{"compound": "cyclo[CH(SiH)CHCHCHCH](a) → cyclo[CH(Si)CHCHCHCH](a) + H(a) step on a CoSi₂(111) slab with Si termination", "method": "harmonic transition-state theory on RPBE//rev-vdW-DF2", "base-10 logarithm of the forward reaction rate constant in s⁻¹ at 200 °C": 2.4, "base-10 logarithm of the forward reaction rate constant in s⁻¹ at 300 °C": 4.2, "base-10 logarithm of the forward reaction rate constant in s⁻¹ at 400 °C": 5.5, "log10 kb (s⁻¹ per site, unit coverages) at 300 °C": 0.4}
{"compound": "volatilization of 2 formula units of crystalline HfCl₄ as one Hf₂Cl₈ molecule", "system": "chain structure, space group P2/c, 2 formula units per primitive cell", "method": "rev-vdW-DF2", "remark": "this method missed its lab check on differences between like compounds", "change in zero-point vibrational energy (ZPVE) upon sublimation [kJ/mol]": -3.6}
{"compound": "bixbyite scandium oxide", "system": "Hᵢ-Vac_Sc, in its lowest form at each charge", "method": "HSE06", "remark": "not checked against measurements", "(0/2−) level relative to the valence band maximum [eV]": 1.50, "pressure coefficient of ε(0/-2) − EV [meV/GPa]": 2, "shift per unit pressure of the (0/-2) trap depth measured from the conduction band edge, EC − ET [meV/GPa]": 7}
{"compound": "F⁻ attack on a Si(GeH₃)F₂-GeH₃ cluster representing SiGe with Si–Ge bond rupture in aqueous medium", "system": "3 further explicit waters, etchant at 1 mol/L, associative path", "method": "LC-ωPBE-D3(BJ)/SMD//B3LYP-D4", "remark": "this method missed its lab check", "ΔGRC relative to isolated reactants (T = 25 °C) [kJ/mol]": 35.4, "relative free energy ΔG of the adduct IM1 at 25 °C (separated reactants taken as zero) [kJ/mol]": 1.1, "Gibbs free energy change ΔG on going from the separated reactants to the second TS (Si–Ge scission) at 25 °C [kJ/mol]": 65.2, "relative free energy of the bond-cleaved second intermediate bearing a new group on its center (25 °C, sum of isolated reactants set to zero) [kJ/mol]": 55.8, "G_rel of intermediate 3 (bond cleaved, new substituent on the central atom, 25 °C, zero at isolated reactants) [kJ/mol]": 42.2, "free energy of TS4 (2 hydrogen transfers) relative to the isolated reactants at 25 °C [kJ/mol]": 40.7}